{"formula": "cubic wolfram (W)", "sg": "Im-3m", "case": "Na dissolved", "xc": "optB86b-vdW on r2SCAN geometries", "remark": "the same calculation in r2SCAN missed its lab check on differences between solutes", "activation energy for vacancy-mediated diffusion at equilibrium, referenced to the most stable site [eV]": 4.74}